Q: What does r2SCAN give for a Zn atom (bonded to 4 O; 3.72 Å from the defect) at interstitial H (charge -1; as H on metal; nearest metals Zn at 1.6 Å, Zn at 1.7 Å, In at 2.3 Å, Ga at 3.3 Å and Zn at 3.5 Å) in low-density amorphous InGaZnO4 (5.53 g/cm³) (remark: such values missed their lab check; a learned potential made the glass; usually not the lowest form at this charge)?
A: The quadrupole coupling C_Q of ⁶⁷Zn is 29.3 MHz and the field-gradient asymmetry η is 0.76.

Task: estimate the r²SCAN+rVV10 result for the band of the bend of OH bonded to Si (mixed with the bend of CH bonded to two C and Hf; the higher in wavenumber of 2 such; one mode per cell) at the reacting site after the step O-H* + Hf(MeCp)2Me(OMe) → O-Hf(MeCp)2(OMe)* + CH4 on α-cristobalite SiO2(101) surface with 4.9 single silanol groups per nm² (in-plane cell area of 1.6 nm²) (remark: such values missed their lab check in r2SCAN+rVV10; the product may have lower forms).
Answer: harmonic wavenumber 1055 cm-1